DFT results

| crystal | space group | functional | result |
|---|---|---|---|
| SnMoO4 | I4_1md, no. 109 | r²SCAN | resistivity times mean free path along worst axis 206 ×10⁻¹⁶ Ω m²; spin polarisation of current 100 % |
| Pd2CuP | Pnma, no. 62 | r²SCAN | resistivity times mean free path along worst axis 23.4 ×10⁻¹⁶ Ω m² |
| SrMg2Zn2Ge2 | R-3m, no. 166 | r²SCAN | resistivity times mean free path along worst axis 44.9 ×10⁻¹⁶ Ω m² |
| Y6PdP2Se3 | C2/m, no. 12 | r²SCAN | resistivity times mean free path along worst axis 36.6 ×10⁻¹⁶ Ω m² |
| MnRhPdGe | I-4m2, no. 119 | r²SCAN | resistivity times mean free path along worst axis 44.0 ×10⁻¹⁶ Ω m² |
| Ni2RhZn6 | P-3m1, no. 164 | r²SCAN | resistivity times mean free path along worst axis 14.3 ×10⁻¹⁶ Ω m² |
| Pd3Au2Bi | P-3m1 | r²SCAN | resistivity times mean free path along worst axis 15.4 ×10⁻¹⁶ Ω m² |
| BiSb2 | P-3m1, no. 164 | r2SCAN+rVV10 | resistivity times mean free path along worst axis 117 ×10⁻¹⁶ Ω m² |
| Na3Cd3OsO8 | R-3m, no. 166 | r²SCAN | resistivity times mean free path along worst axis 305 ×10⁻¹⁶ Ω m²; spin polarisation of current 100 % |
| Mo2Ga2C | P6_3/mmc, no. 194 | r²SCAN | resistivity times mean free path along worst axis 76.2 ×10⁻¹⁶ Ω m² |
| Ca3YZn4 | P4/mmm, no. 123 | r²SCAN | resistivity times mean free path along worst axis 18.3 ×10⁻¹⁶ Ω m² |
| CuAu2Ga2 | Cmc2_1, no. 36 | r²SCAN | resistivity times mean free path along worst axis 27.4 ×10⁻¹⁶ Ω m² |
| LaPt2Zn | R-3m, no. 166 | r²SCAN | resistivity times mean free path along worst axis 30.9 ×10⁻¹⁶ Ω m² |
| Sc3Ir4P4 | Immm, no. 71 | r²SCAN | resistivity times mean free path along worst axis 45.0 ×10⁻¹⁶ Ω m² |
| Zr6VBi2 | P-62m | r²SCAN | resistivity times mean free path along worst axis 50.9 ×10⁻¹⁶ Ω m² |
| DyHg3 | P6_3/mmc, no. 194 | r²SCAN | resistivity times mean free path along worst axis 15.2 ×10⁻¹⁶ Ω m² |